DFT results

Q: What does HSE06 on r2SCAN geometries give for an O atom (bonded to 3 In and 1 Zn at 2.00 to 2.26 Å) in amorphous In-Ga-Zn oxide (In:Ga:Zn = 2:1:1) (defect-free, quenched sample 3) (remark: such values missed their lab check; a learned potential made the glass)?
A: The quadrupole coupling C_Q of ¹⁷O is 3.36 MHz.